RPBE predicts that HfSiC₂ [P-4m2] has a calculated band gap of 0.00 eV.

LDA predicts that Ba₂AlTaO₆ (barium aluminum tantalate) [P4/mmm] has a calculated band gap of 0.78 eV.

GW (G0W0@PBE) predicts that Al₂PAs [R3m] has a calculated band gap of 2.06 eV.

rev-vdW-DF2 predicts that Ba₃ZrTi₂O₉ [P4mm] (under 5 GPa pressure) has a calculated band gap of 1.89 eV.

LDA (VWN) predicts that MnFe3 [P2/m] has a calculated band gap of 0.00 eV.

GGA-PBE predicts that HfVN₂ [P4/mmm] (NM calculation) has a calculated band gap of 0.00 eV.

PBE0 predicts that SnGe3Se4 [C2/m] (remark: doubtful: the k-points may have missed a band edge, or a crossing of bands) has a calculated band gap of 0.68 eV.

r²SCAN gives Ni₂SeS [P-6m2] a calculated band gap of 0.00 eV.

r²SCAN predicts that TaGeC₂ [P6₃mc] has a calculated band gap of 0.00 eV.

GGA-PBEsol predicts that Na₂O (sodium monoxide) [Pn-3m] (fixed Ag₂O cell) has a calculated band gap of 0.76 eV.

LDA predicts that Sn₂AsI [R-3m] has a calculated band gap of 0.00 eV.

r2SCANh predicts that IrCo₃Si₄ [R3] (ε = +2% along [0001], all other strain components zero) has a calculated band gap of 0.00 eV.